Compound; Space group; System; Theory; Magnetic moment [μB/atom]
HfFeGe(100) slab; I4/mmm; 5.6 Å thick layer; DFT-r2SCAN; 0.47
alpha-HoSF; -; -; PBEsol+SOC; 1.28
TiWCoRu5Al4; Pmm2; -; DFT-r2SCAN; 0.01
monoclinic terbium orthoniobate; -; -; DFT-HSE06; 1.00